Simulation summary

Within HSE06 on r²SCAN geometries, an O atom (bonded to 2 Ga and 1 Zn at 1.85 to 2.04 Å) in non-crystalline In–Ga–Zn oxide with [In]:[Ga]:[Zn] = 1:1:2 (melt-quench model no. 6, without defects) (remark: such values missed their lab check; a learned potential made the glass) is found to have a ¹⁷O C_Q of 6.01 MHz. Within RPBE on r²SCAN+rVV10 geometries, one W atom on free-standing monolayer InSe with one Se vacancy in the upper face (remark: not checked against measurements; may not be converged; the highest hop lies on one face, not in the crossing; assumes that the spin changes freely; leaving the opening costs more) is found to have a barrier to cross the sheet from its most stable binding site of 2.78 eV. A freestanding 0.42-nm-thick (110)-oriented thin film of cubic IrAl (Pm-3m) (2-layer slab at 300 K, current in the [001] direction) was studied in PBEsol + non-self-consistent spin-orbit coupling on rescaled r²SCAN geometries (remark: not checked against measurements), where its ballistic-limit G/W equals 5.74 G₀/nm, its area-normalized ballistic conductance equals 1.05 ×10¹⁵ S/m², its area-normalized ballistic conductance relative to bulk equals 3.23 and its fraction of bulk conductivity at the same constant scattering time equals 1.84. Within harmonic transition-state theory on optB88-vdW//rev-vdW-DF2, the ring-opening step cyclo[CCCHCH(O)CHCH]* -> CCHCH(O)CHCHC* on the Ru(10-15) surface (remark: the same calculation in rev-vdW-DF2 missed its lab check on barriers) is found to have a log10 k_fwd (s⁻¹) at 200 °C of 4.3, a log10 k_fwd (s⁻¹) at 300 °C of 5.9, a log10 k_fwd (s⁻¹) at 400 °C of 7.0 and a log10(k_rev/s⁻¹) at 300 °C of 4.5. A Zn atom (neighbours O at 1.93, 1.96, 2.05 and 2.06 Å; H at 1.87 Å; nearest metal Zn at 2.77 Å; 1.87 Å from the defect) at interstitial H (charge 0; as H on metal; nearest metals Zn at 1.6 Å, Zn at 1.9 Å, In at 2.4 Å, Zn at 3.1 Å and Zn at 3.2 Å) in amorphous In-Zn oxide (In:Zn = 1:1) was studied in LAK on r²SCAN geometries (remark: a learned potential made the glass; the structure isn't a minimum in HSE06; the isotropic part lacks core polarization; this form is never the stable one in HSE06), where its zinc-67 isotropic hyperfine constant equals -26.0 MHz, its smallest-magnitude principal value of the ⁶⁷Zn hyperfine tensor equals -16.9 MHz, its principal ⁶⁷Zn hyperfine coupling constant of intermediate magnitude equals -25.7 MHz and its principal ⁶⁷Zn hyperfine coupling constant of largest magnitude equals -35.3 MHz. the gas-phase reaction Si(tBu)Cl3 → SiHCl3 + Me2C=CH2 was studied in transition-state theory on CCSD(T)//PBE0-D3(BJ) (remark: not checked against measurements), where its common logarithm of the unimolecular rate coefficient in the high-pressure limit (s⁻¹), 200 °C equals -25.1, its common logarithm of the unimolecular rate coefficient in the high-pressure limit (s⁻¹), 300 °C equals -18.4 and its common logarithm of the unimolecular rate coefficient in the high-pressure limit (s⁻¹), 400 °C equals -13.6. Ti3Pt5 (Ibam) (r2SCAN structure, axes a < c < b) was studied in HSE06 + Boltzmann transport with a constant mean free path (remark: the same calculation in r2SCAN missed its lab check), where its apparent carrier concentration from the magnitude of the mean Hall coefficient at 295 K equals 2.80 ×10²² cm⁻³ and its μH(295 K) per nm of mean free path equals 1.06 cm²/(V s). Within PBEsol on rescaled r²SCAN geometries, a free-standing wire, 0.63 nm across and running along [110], of cubic Ir (Fm-3m) (temperature 300 K, axial current flow, 6 atoms in the 1D unit cell) (remark: not checked against measurements; the relaxation wasn't fully converged; functionals differ widely on its moments) is found to have a ballistic Landauer conductance of 9.73 G₀, an area-normalized ballistic conductance of 2.42 ×10¹⁵ S/m², an area-normalized ballistic conductance relative to bulk of 1.18 and a fraction of bulk conductivity at the same constant scattering time of 0.562.